- pristine (111) facet of Al, ordered monolayer of the sulfonic acid C12H26O3S (R-SO3H → RSO3* + ½ H2, R = dodecyl), 3.63 × 10¹⁴ molecules/cm², 1 per cell: r²SCAN+rVV10 on rev-vdW-DF2 geometries (remark: not checked against measurements; a thicker slab binds a little more weakly) per-molecule reaction energy ΔE_r (from the uncoated surface and gaseous reactant, ΔE_r < 0 favorable) -3.07 eV
- pristine (111) facet of Pt, ordered monolayer of the thiol C2H6S (R-SH → RS* + ½ H2, R = ethyl), 3.75 × 10¹⁴ molecules/cm², 1 per cell: optB88-vdW on rev-vdW-DF2 geometries (remark: not checked against measurements) per-molecule reaction energy ΔE_r (from the uncoated surface and gaseous reactant, ΔE_r < 0 favorable) -1.61 eV
- bare rutile TiO2(110), ordered monolayer of the sulfonic acid C6H6O3S (R-SO3H → RSO3* + H*, R = phenyl, H* on a surface anion), 5.23 × 10¹⁴ molecules/cm², 2 per cell: r²SCAN+rVV10 on rev-vdW-DF2 geometries (remark: not checked against measurements; sensitive to the slab's thickness; not every molecule is bonded to the surface; protons moved, so the layer isn't quite the equation's product) per-molecule reaction energy ΔE_r (from the uncoated surface and gaseous reactant, ΔE_r < 0 favorable) -1.88 eV
- bare Ir(111), ordered monolayer of the amine C4H11N (R-NH2 → RNH2*, R = butyl), 4.49 molecules per nm², 2 per cell: optB88-vdW on rev-vdW-DF2 geometries (remark: not checked against measurements; a thicker slab probably binds a little more strongly) per-molecule reaction energy ΔE_r (from the uncoated surface and gaseous reactant, ΔE_r < 0 favorable) -1.44 eV